First-principles data

Within vdW-DF-cx, a neutral Sn antisite on the Se site in Sn₄SeTe₃ (space group P2/c) (vs. pure elements, 32 atoms/cell) (remark: doubtful: it includes the strain energy of another functional's geometry) is found to have a formation energy of 1.5 eV.

The neutral Mg vacancy (site 1 of 3) in Mg₆VFeO₈ (magnesium vanadium iron oxide) (space group P4/mmm) (vs. pure elements, 32 atoms/cell) was studied in DFT (PBEsol), where its formation energy equals 2.1 eV.

The neutral Cd vacancy in intermetallic K₄CdBi₂ (space group R3̄m) (vs. pure elements, 28 atoms/cell) was studied in DFT (r2SCAN), where its formation energy equals 1.2 eV.

Within hybrid DFT (HSE06), a neutral P antisite on the In site (site 2 of 2) in In₄Ga₂P₃Sb₃ (space group C2) (vs. pure elements, 24 atoms/cell) (remark: doubtful: it includes the strain energy of another functional's geometry) is found to have a formation energy of 2.4 eV.